| formula | space group | theory | Sn 5s PDOS per atom integrated over occupied states | tin 5s band centre (filled states only, valence band top at zero) [eV] | Sn 5p PDOS per atom integrated over occupied states | Se 4p PDOS per atom integrated over occupied states | selenium 4p band centre (filled states only, valence band top at zero) [eV] |
|---|---|---|---|---|---|---|---|
| Sr2SnSe3 | C2/c | r²SCAN+rVV10 | 1.9 | -5.39 | 1.7 | 5.1 | -2.12 |